Calculated properties

| formula | space group | case | theory | remark | net spin moment of the cell [μB] | largest spin moment on one atom [μB] |
|---|---|---|---|---|---|---|
| MnPdO$_{4}$ | P2$_{1}$/c | platinum-for-palladium substitution (Pt$_{\mathrm{Pd}}$), 1 out of 6 | r²SCAN | - | 0.000 | 2.529 |
| LiFeCl4 | I-4 | Pb substituting for Li, 1 in 5 | TASK | - | 24 | 4.049 |
| BGO (bismuth orthogermanate) | - | tantalum-for-bismuth substitution (Ta$_{\mathrm{Bi}}$), 1 out of 8 | r²SCAN | - | 2 | 0.113 |
| TiMnPtAl | F-43m | scandium-for-titanium substitution (Sc$_{\mathrm{Ti}}$), 1 out of 8 | PBEsol | doubtful: the moment doesn't fit the electron count, so bands are partly filled on this k-mesh | 0.778 | 0.159 |